DFT (r2SCAN) predicts that the (210) surface of orthorhombic WRuP in No. 62 has an E_vac − EF of 4.60 eV.
r2SCAN+U predicts that the (111) surface of orthorhombic CaYFeO4 in No. 36 has a surface energy γ of 1.19 J/m^2.